Crystal, Symmetry, Functional, ΔHf [eV/atom]
Zn3CdSn4As6Sb2, P1, DFT (PBEsol), -0.08
HfPtCuIn, "F-43m, no. 216", hybrid DFT (HSE06), -0.71